DFT results

Task: estimate the SevenNet-l3i5+D3(BJ) (machine-learned potential) result for InScY2O6 [R-3, #148].
Answer: minimum optical phonon frequency ω_min at the Γ point (imaginary modes negative) 151.9 cm-1

Task: estimate the MEAM (force field) result for MnFe6 [C2/m] (remark: not the ground state).
Answer: minimum optical phonon frequency ω_min at the Γ point (imaginary modes negative) 85.46 cm-1

Q: What does GGA-PBEsol give for SnNiLuLi [F-43m, #216]?
A: The minimum optical phonon frequency ω_min at the Γ point (imaginary modes negative) is 153.2 cm-1.

Task: estimate the r2SCAN+D3(BJ) result for C5H4N2O3S2 [P-1, #2].
Answer: minimum optical phonon frequency ω_min at the Γ point (imaginary modes negative) 61.66 cm-1

Task: estimate the r²SCAN result for WSrF6 [R-3m, #166].
Answer: minimum optical phonon frequency ω_min at the Γ point (imaginary modes negative) -63.92 cm-1

Task: estimate the PET-OMat-S (machine-learned potential) result for PbCoRuO6 [P312, #149].
Answer: minimum optical phonon frequency ω_min at the Γ point (imaginary modes negative) 84.69 cm-1

Q: What does MACE-MPA-0 (machine-learned potential) give for Ni7Pd2 [P-62m]?
A: The minimum optical phonon frequency ω_min at the Γ point (imaginary modes negative) is 48.08 cm-1.

Task: estimate the HSE result for Ni6AlGaSi4 [P6/mmm].
Answer: minimum optical phonon frequency ω_min at the Γ point (imaginary modes negative) 93.53 cm-1

Q: What does PET-OMat-S (machine-learned potential) give for GaAlCu2Rh2Ru2 [P4mm, #99]?
A: The minimum optical phonon frequency ω_min at the Γ point (imaginary modes negative) is 87.78 cm-1.

Task: estimate the r²SCAN result for AlFe2Nb [P4/mmm, #123].
Answer: minimum optical phonon frequency ω_min at the Γ point (imaginary modes negative) 177.5 cm-1

Task: estimate the r2SCAN+D4 result for LiSb3O4Cl2 [Amm2, #38].
Answer: minimum optical phonon frequency ω_min at the Γ point (imaginary modes negative) 85.12 cm-1, orientationally averaged electronic relative permittivity εr,∞ 5.205 and zero-frequency electronic refractive index (directional average) 2.281

Task: estimate the r²SCAN result for EuSi2 [I41/amd, #141].
Answer: minimum optical phonon frequency ω_min at the Γ point (imaginary modes negative) 100.1 cm-1